DFT results

[DFT-HSE06] Cr2Al3 (space group P4132): calculated VBM–CBM gap = 0.0 eV
[r2SCAN+SOC] Rh3Pt(0001) (space group P63/mmc), 8.8 Å film: calculated VBM–CBM gap = 0.0 eV
[DFT-HSE06] Y4TaN5 (space group I4): calculated VBM–CBM gap = 0.0 eV
[DFT-HSE06] LaRhBN(001) (space group P4/nmm), 22.4 Å film: calculated VBM–CBM gap = 0.0 eV
[r2SCAN+SOC] ScHfAu4 (space group C2/m): calculated VBM–CBM gap = 0.0 eV
[DFT-HSE06] CaMgS2(001) (space group Cmcm), 16.4 Å film: calculated VBM–CBM gap = 4.1 eV
[WC] RuNi2Cu2 (space group R-3m), (11-20) surface, 7.7 Å film: calculated VBM–CBM gap = 0.0 eV
[HISS] Sr4Sb2N (space group I4/mmm): calculated VBM–CBM gap = 0.0 eV
[M06-SX] Ca6SeS5 (space group C2/m): calculated VBM–CBM gap = 3.6 eV
[r2SCAN+D3(BJ)-ATM] In4N3As (space group P3m1): calculated VBM–CBM gap = 0.0 eV
[SOGGA] Y4PdCu2Zn(11-20) (space group R-3m), 12.2 Å film: calculated VBM–CBM gap = 0.0 eV
[optB88-vdW] MgLa2IrO6, (010) slab, about 8 Å thick, with Se for the outermost O: calculated VBM–CBM gap = 0.0 eV
[DFT-HSE06] PtCu4Ni2 (space group P-1): calculated VBM–CBM gap = 0.0 eV
[DFT-HSE06] Ni4Pd (space group Immm) (remark: doubtful: the cell isn't fully relaxed): calculated VBM–CBM gap = 0.0 eV
[DFT-HSE06] HfPt7(100) (space group I4/mmm), 3.9 Å film: calculated VBM–CBM gap = 0.0 eV
[DFT-PBEsol] L12 ScRh3: calculated VBM–CBM gap = 0.0 eV
[DFT-HSE06] LaYPdCu(110) (space group F-43m), 10.0 Å film: calculated VBM–CBM gap = 0.0 eV
[DFT-PBEsol] LaSeO3F (space group P-1): calculated VBM–CBM gap = 4.1 eV
[DFT-r2SCAN] Au3Ag2CuIn2 (space group Cm), (010) surface, 4.5 Å film: calculated VBM–CBM gap = 0.0 eV
[HSEsol] Pt2Ni3(110) (space group I4/mmm), 7.6 Å film: calculated VBM–CBM gap = 0.0 eV
[HSE12s+SOC] Ca3Ag2(100) (space group P4/mbm), 4.0 Å film: calculated VBM–CBM gap = 0.0 eV
[DFT-HSE06] R-Nb2O5(010) (space group C2/m), 7.6 Å film: calculated VBM–CBM gap = 4.1 eV; vs measured: bulk Nb2O5 (amorphous): band gap = 3.4 eV
[DFT-HSE06] LaNi2Ga (space group R-3m), (10-10) surface, 12.0 Å film: calculated VBM–CBM gap = 0.0 eV
[HSE12s] Ba2IrGa (space group R3m): calculated VBM–CBM gap = 0.0 eV
[DFT-PBEsol] La2PdCu(010) (space group Amm2), 3.9 Å film: calculated VBM–CBM gap = 0.0 eV
[HSEsol] HfSeTe (space group P21/m), two-dimensional crystal, 1 layer: calculated VBM–CBM gap = 0.5 eV
[rSCAN] CsRbIn2As2O (space group Cm): calculated VBM–CBM gap = 1.3 eV
[WC] Mg3IrAu2 (space group P4/mmm): calculated VBM–CBM gap = 0.0 eV
[DFT-r2SCAN] Ta2Ni4AlGe5 (space group I4/mmm): calculated VBM–CBM gap = 0.0 eV
[DFT-HSE06] ScNi2Al(110) (space group Fm-3m), 6.3 Å film: calculated VBM–CBM gap = 0.0 eV
[DFT-HSE06] Sr3CoC3PN2 (space group Pm): calculated VBM–CBM gap = 1.1 eV
[DFT-PBEsol] BaZrP2 (space group R-3m): calculated VBM–CBM gap = 0.0 eV